First-principles data

[r²SCAN] MgIn2HfO6 [R3], -4.5% uniaxial strain along [11-20]: energy relative to the unstrained structure = 15.45 meV atom⁻¹, uniaxial stress σ (positive in tension) = -8.650 GPa
[r²SCAN+D3(BJ)] trigonal ZnAl2SnO6 [P-3m1, #164], ε_biax = +2.4% in the (0001) plane, all other strains zero: energy relative to the unstrained structure = 16.16 meV atom⁻¹, mean biaxial stress (tension positive) = 9.568 GPa
[LDA] Y2C3N6 [C2/m], -4.5% biaxial strain in the (001) plane: energy relative to the unstrained structure = 31.16 meV atom⁻¹, mean biaxial stress (tension positive) = -9.870 GPa
[r²SCAN] orthorhombic Sc2InN3 [Immm, #71], +2% strain applied along the [100] axis: energy relative to the unstrained structure = 4.917 meV atom⁻¹, uniaxial stress σ (positive in tension) = 6.797 GPa
[PET-OMat-S (machine-learned potential)] CaMg2CdO4 [Cmmm], +1.5% biaxial strain in the (001) plane: energy relative to the unstrained structure = 4.039 meV atom⁻¹, mean biaxial stress (tension positive) = 3.539 GPa
[PET-MAD-S 1.6 (machine-learned potential)] CsCl-type ruthenium aluminide, +1% equibiaxial strain in (110): energy relative to the unstrained structure = 3.106 meV atom⁻¹, mean biaxial stress (tension positive) = 3.664 GPa
[r²SCAN] 4H-silicon carbide [P63mc, #186], +3% equibiaxial strain in (10-10): energy relative to the unstrained structure = 31.51 meV atom⁻¹, mean biaxial stress (tension positive) = 15.56 GPa
[r²SCAN+rVV10+SOC] rhombohedral La4Ti3O12 [R-3, #148], ε_biax = +2.4% in the (11-20) plane, all other strains zero: energy relative to the unstrained structure = 15.84 meV atom⁻¹, mean biaxial stress (tension positive) = 8.127 GPa
[PET-MAD-S 1.6 (machine-learned potential)] orthorhombic YAlO3 (yttrium orthoaluminate) [Imma, #74], under uniaxial strain of -3% in the [100] direction, other dimensions fixed: energy relative to the unstrained structure = 11.98 meV atom⁻¹, uniaxial stress σ (positive in tension) = -13.10 GPa
[PET-OMat-S (machine-learned potential)] orthorhombic ordered Ga0.5Al0.5BN2 [Amm2, #38], -0.75% equibiaxial strain in (001): energy relative to the unstrained structure = 1.362 meV atom⁻¹, mean biaxial stress (tension positive) = -3.502 GPa
[PET-OMAD-S (machine-learned potential)] orthorhombic LaSbS2F2 [Pmn21, #31], +2.25% equibiaxial strain in (001): energy relative to the unstrained structure = 7.089 meV atom⁻¹, mean biaxial stress (tension positive) = 1.830 GPa
[r²SCAN] NiAs-type MgSe [P63/mmc], +3% biaxial strain in the (0001) plane: energy relative to the unstrained structure = 17.08 meV atom⁻¹, mean biaxial stress (tension positive) = 4.287 GPa
[GGA-PBEsol] orthorhombic AgCNS [Pnnm, #58], -3% equibiaxial strain in (001): energy relative to the unstrained structure = 3.325 meV atom⁻¹, mean biaxial stress (tension positive) = -0.957 GPa
[r²SCAN-L] rhombohedral ordered In0.25Al0.75P0.5As0.5 [R3m, #160], ε_biax = +2% in the (0001) plane, all other strains zero: energy relative to the unstrained structure = 9.496 meV atom⁻¹, mean biaxial stress (tension positive) = 3.385 GPa
[r²SCAN+rVV10] CaSnS2 [P4/mmm], +3% biaxial strain in the (001) plane: energy relative to the unstrained structure = 18.96 meV atom⁻¹, mean biaxial stress (tension positive) = 3.973 GPa
[vdW-DF-cx] orthorhombic SiTe2 (silicon ditelluride) [Ibam, #72], ε_biax = +1.5% in the (001) plane, all other strains zero: energy relative to the unstrained structure = 1.676 meV atom⁻¹, mean biaxial stress (tension positive) = 0.476 GPa
[PET-OMAD-S (machine-learned potential)] orthorhombic ordered In0.8Al0.2P0.8Sb0.2 [Imm2, #44], +1.5% strain applied along the [010] axis: energy relative to the unstrained structure = 1.295 meV atom⁻¹, uniaxial stress σ (positive in tension) = 1.067 GPa
[r²SCAN] rhombohedral CdInPS [R3m, #160], under uniaxial strain of +2.4% in the [0001] direction, other dimensions fixed: energy relative to the unstrained structure = 4.817 meV atom⁻¹, uniaxial stress σ (positive in tension) = 2.658 GPa
[vdW-DF3-opt1] fluorite calcium fluoride, +2.25% shear deformation between [110] and [001]: energy relative to the unstrained structure = 0.717 meV atom⁻¹, stress in shear = 0.771 GPa
[r²SCAN] 2H-ScCuO2, -3% strain applied along the [1-100] axis: energy relative to the unstrained structure = 6.804 meV atom⁻¹, uniaxial stress σ (positive in tension) = -5.701 GPa
[r²SCAN] monoclinic Mg3Te2S [Cc, #9], -0.75% equibiaxial strain in (001): energy relative to the unstrained structure = 0.852 meV atom⁻¹, mean biaxial stress (tension positive) = -0.620 GPa
[TM] GaN (gallium(III) nitride), -2% equibiaxial strain in (10-10): energy relative to the unstrained structure = 12.84 meV atom⁻¹, mean biaxial stress (tension positive) = -8.438 GPa
[r²SCAN+rVV10+SOC] monoclinic CuNbO3 [C2/m, #12], +1% equibiaxial strain in (001): energy relative to the unstrained structure = 0.926 meV atom⁻¹, mean biaxial stress (tension positive) = 1.078 GPa
[r²SCAN-L] rhombohedral ordered Sc0.6Al0.4N [R-3m, #166], ε_biax = +3% in the (0001) plane, all other strains zero: energy relative to the unstrained structure = 29.72 meV atom⁻¹, mean biaxial stress (tension positive) = 15.53 GPa
[GGA-PBEsol] hexagonal ScInS2 [P63/mmc, #194], -4.5% equibiaxial strain in (0001): energy relative to the unstrained structure = 33.54 meV atom⁻¹, mean biaxial stress (tension positive) = -5.953 GPa
[SCAN0] rhombohedral ordered Sn0.125Si0.875 [R3, #146], +1.5% equibiaxial strain in (0001): energy relative to the unstrained structure = 4.580 meV atom⁻¹, mean biaxial stress (tension positive) = 2.461 GPa
[PET-MAD-S 1.6 (machine-learned potential)] trigonal Pb2SnSSe2 [P-3m1, #164], -1% equibiaxial strain in (10-10): energy relative to the unstrained structure = 1.184 meV atom⁻¹, mean biaxial stress (tension positive) = -0.715 GPa
[r²SCAN] trigonal In2AlN3 [P-3m1, #164], -0.8% equibiaxial strain in (0001): energy relative to the unstrained structure = 2.384 meV atom⁻¹, mean biaxial stress (tension positive) = -4.003 GPa
[r²SCAN+D3(BJ)] tetragonal LiBeAs [P4/nmm, #129], ε_biax = +3% in the (100) plane, all other strains zero: energy relative to the unstrained structure = 11.83 meV atom⁻¹, mean biaxial stress (tension positive) = 4.179 GPa
[PET-OMat-S (machine-learned potential)] monoclinic ordered PbSe0.2Te0.8 [C2/m, #12], +2% equibiaxial strain in (010): energy relative to the unstrained structure = 5.556 meV atom⁻¹, mean biaxial stress (tension positive) = 1.249 GPa
[GGA-PBEsol] rhombohedral ordered Mg0.4Zn0.6S0.6Te0.4 [R3m, #160], +2% strain applied along the [1-100] axis: energy relative to the unstrained structure = 1.916 meV atom⁻¹, uniaxial stress σ (positive in tension) = 1.291 GPa
[PET-OMat-S (machine-learned potential)] Mg4ZnS3Se2 [R3m], -0.5% biaxial strain in the (0001) plane: energy relative to the unstrained structure = 0.383 meV atom⁻¹, mean biaxial stress (tension positive) = -0.509 GPa